{"compound": "Sr₅GeAs₂", "space_group": "Pbam, no. 55", "method": "DFT (r2SCAN)", "formation energy [eV/atom]": -1.1}
{"compound": "sodium aluminum telluride NaAlTe₂", "space_group": "Pmc2₁, no. 26", "method": "DFT (r2SCAN)", "calculated band gap [eV]": 1.6}
{"compound": "barium ruthenium oxide Ba₃RuO₅", "space_group": "P4/ncc, no. 130", "method": "DFT (r2SCAN)", "calculated band gap [eV]": 0.4}
{"compound": "Be2PN3", "space_group": "Cmc21", "method": "DFT (r2SCAN)", "density [g/cm³]": 3.23, "cohesive energy [eV/atom]": 5.39}
{"compound": "palladium copper antimonide PdCu₂Sb₂", "space_group": "C2/m, no. 12", "method": "r2SCAN+rVV10", "volume [Å³/atom]": 19}
{"compound": "beryllium silicide Be₂Si", "space_group": "Fm3̄m, no. 225", "method": "DFT (r2SCAN)", "density [g/cm³]": 2.07, "cohesive energy [eV/atom]": 3.84, "states at Fermi level [per eV per atom]": 0.122}
{"compound": "iron scandium oxide Fe₃ScO₆", "space_group": "Cm, no. 8", "method": "r2SCAN+U", "magnetic moment [μB/atom]": 0.0}
{"compound": "Cu₂HgSiTe₂S₂", "space_group": "C2, no. 5", "method": "DFT (r2SCAN)", "formation energy [eV/atom]": -0.3}
{"compound": "Mn-Be compound Mn₂Be", "space_group": "I4/mcm, no. 140", "system": "(112)-oriented surface", "method": "DFT (r2SCAN)", "work function [eV]": 4.3}
{"compound": "Al2O(P2O7)", "space_group": "Imm2", "method": "a fit to the RPA's screening (on r2SCAN's bands)", "inverse range of the screening [Å⁻¹]": 1.25}
{"compound": "Ga(CO₃)F", "space_group": "P2₁/m, no. 11", "method": "r2SCAN+rVV10", "volume [Å³/atom]": 10}
{"compound": "TeS₇", "space_group": "P2₁/c, no. 14", "system": "light: 450, lifetime: 1, gap: HSE06, bands: semilocal, shift: -0.08", "method": "HSE06, with r2SCAN's spin-orbit correction and a shift set by hand", "remark": "with an input set by hand", "calculated band gap in the cell [eV]": 2.41}
{"compound": "Na₂CdOF₂", "space_group": "P4/nmm, no. 129", "method": "r2SCAN+rVV10", "bulk modulus [GPa]": 83}
{"compound": "tin vanadium oxide SnVO₂", "space_group": "P1, no. 1", "method": "r2SCAN+U+rVV10", "magnetic moment [μB/atom]": 0.1}
{"compound": "willemite-II Si₃N₄", "observed": "Si3N4 (amorphous): band gap = 5.0 eV (298 K)", "method": "hybrid DFT (HSE06)", "calculated band gap [eV]": 5.5}
{"compound": "Zr-Mo-Tc compound Zr₄Mo₃Tc₅", "space_group": "P6̄m2, no. 187", "method": "DFT (r2SCAN)", "density [g/cm³]": 9.04, "cohesive energy [eV/atom]": 6.17, "states at Fermi level [per eV per atom]": 1.138}
{"compound": "calcium magnesium oxide Ca₂MgO₃", "space_group": "P2/m, no. 10", "method": "DFT (r2SCAN)", "magnetic moment [μB/atom]": 0.0}
{"compound": "Ca₃Pm₃Tl₂ON", "space_group": "P4mm, no. 99", "method": "r2SCAN+rVV10", "volume [Å³/atom]": 24}
{"compound": "HfMnNiZn₂Ge₄", "space_group": "Amm2, no. 38", "method": "DFT (r2SCAN)", "volume [Å³/atom]": 18}
{"compound": "titanium manganese nitride Ti₄Mn₂N", "space_group": "Fd3̄m, no. 227", "method": "DFT (r2SCAN)", "bulk modulus [GPa]": 124}
{"compound": "Mn3FeNi4", "space_group": "I4/mmm", "method": "DFT (r2SCAN)", "largest atomic moment [μB]": 3.75, "magnetisation [T]": 2.16, "size of the spin polarisation at Fermi level [%]": 52}
{"compound": "SnGe₂Sb", "space_group": "P6₃/mmc, no. 194", "method": "r2SCAN+rVV10", "magnetic moment [μB/atom]": 0.0}
{"compound": "Ni-Cu-Au compound Ni₂Cu₃Au₄", "space_group": "I4/mmm, no. 139", "method": "DFT (r2SCAN)", "volume [Å³/atom]": 14}
{"compound": "NaTlTa2O6", "space_group": "Pnma", "method": "r2SCANh", "calculated least direct gap [eV]": 2.20, "calculated band gap with spin-orbit coupling [eV]": 2.06, "density [g/cm³]": 7.82, "energy above competing phases [meV/atom]": 59}
{"compound": "LaAu2InO4", "space_group": "P-1", "method": "DFT (r2SCAN)", "formation energy [eV/atom]": -1.8}
{"compound": "actinium iron germanide Ac₃Fe₂Ge₆", "space_group": "P4̄m2, no. 115", "method": "DFT (r2SCAN)", "remark": "the magnetic order is undecided", "magnetic moment [μB/atom]": 0.1}
{"compound": "(201)-oriented Hf₈C₂N₃ surface", "space_group": "C2/m, no. 12", "method": "DFT (r2SCAN)", "surface energy [J/m2]": 2.4}
{"compound": "cesium cadmium germanide Cs₂CdGe₄", "space_group": "Fddd, no. 70", "method": "hybrid DFT (HSE06)", "calculated band gap [eV]": 1.4}
{"compound": "SiO₂(NO₂)(NO₃)", "space_group": "R3̄m, no. 166", "method": "r2SCAN+rVV10", "density [g/cm³]": 2.29, "energy above competing phases [meV/atom]": 40, "cohesive energy [eV/atom]": 4.46}
{"compound": "TaNb₃V₂Se₁₆S₂", "space_group": "Pm, no. 6", "method": "r2SCAN+rVV10", "energy above competing phases [meV/atom]": 30, "states at Fermi level [per eV per atom]": 0.14}
{"compound": "Mn-Ir-Pd compound Mn₄IrPd₃", "space_group": "P4mm, no. 99", "system": "(113)-oriented surface", "method": "DFT (r2SCAN)", "surface energy [J/m2]": 1.8}
{"compound": "calcium yttrium antimonide Ca₃Y₂Sb₄", "space_group": "P4₁2₁2, no. 92", "method": "DFT (r2SCAN)", "calculated band gap [eV]": 0.6}